formula	case	method	remark	Zr 3d5/2 core-level binding energy (CLBE, from the surface's pre-adsorption vacuum level, aligned to one measured peak) [eV]
hydroxylated monoclinic ZrO2(-111), with 4.5 bridging OH per nm²	surface Zr atom (bonded to 6 O, and to F of the adsorbate; 1.4 Å below the adsorbate-free surface's top heavy atom; one of 2 alike) beside reacted F2 (split into 2 × F (on Zr)), coverage 0.75 per nm²	PBEsol ΔSCF on r²SCAN+rVV10 geometries	its lab check passed, but had no case like this; its calibration, in a metal, may not carry over; other products may be lower; less sure for a transition metal in a compound	185.98
α-cristobalite SiO2(101) with 4.9 single silanols per nm²	Zr atom (in C16H42N4Zr; bonded to 4 N, and to O of the surface) of reacted Zr(NEt2)4 (turned into C16H42N4Zr (with H2 from the slab, on O)), coverage 0.61 per nm²	HSE06 ΔSCF on r²SCAN+rVV10 geometries	its lab check passed, but had no case like this; its calibration, in a metal, may not carry over; other products may be lower; less sure for a transition metal in a compound	187.00